DFT results

HgZnSn2As4 (space group I-4), on the lattice of HgZnSn2Sb4 / HSEsol / computed VBM–CBM gap: 0.00 eV
Ni2ZrSc (space group P4/mmm, tetragonal) / OFR2 / computed VBM–CBM gap: 0.00 eV
TaTiGeSi3 (space group C2) / HSE06 hybrid DFT / computed VBM–CBM gap: 0.00 eV
SrCu4P2 (space group R-3m), on the lattice of BaCu4P2 / HSE06 hybrid DFT / computed VBM–CBM gap: 0.00 eV
AlAuS2 (space group P2/c, monoclinic) / mBEEF / computed VBM–CBM gap: 0.98 eV
W3Ta2Ge (space group R-3m, rhombohedral) / r2SCAN meta-GGA / computed VBM–CBM gap: 0.00 eV
InMn2AgTe4 (space group I-42m, tetragonal), (001)-plane biaxial strain: +1.5%, cell clamped out of plane / DFT-LDA / computed VBM–CBM gap: 0.99 eV
SiGe (space group Fmmm) / r2SCANh / computed VBM–CBM gap: 0.59 eV [experiment: Si0.5Ge0.5 (alloy, amorphous): optical gap = 1.43 eV (film, hydrogenated a-Si,Ge:H, about 50 at.% Ge, magnetron sputtered, Tauc plot)]
RhRbNa2Cl6 (space group R3, rhombohedral) / DD-r2SCANH / computed VBM–CBM gap: 5.57 eV
Ga2NP (space group R3m), +1.5% biaxial strain in the (0001) plane / r2SCAN meta-GGA / computed VBM–CBM gap: 0.00 eV
Pd6Ge2Si (space group P-6) / r2SCAN meta-GGA / computed VBM–CBM gap: 0.00 eV
Zn2HgMgS4 (space group P3m1, trigonal) / HSE06 hybrid DFT / computed VBM–CBM gap: 2.01 eV
InPt2Y2 (space group Immm, orthorhombic) / DFT (PBEsol) / computed VBM–CBM gap: 0.00 eV
NaK2OI (space group P4/mmm, tetragonal) / HSE12s / computed VBM–CBM gap: 2.64 eV
Pt3CaP (space group I4mm, tetragonal) / r2SCAN meta-GGA / computed VBM–CBM gap: 0.00 eV [experiment: Pt3CaP (antiperovskite-based tetragonal, P4/nmm): band gap = 0 eV (a metal, no gap)]
tetragonal silicon disulfide (space group I-42d, tetragonal), under uniaxial strain of +2.25% in the [110] direction / HSE06 hybrid DFT / computed VBM–CBM gap: 4.30 eV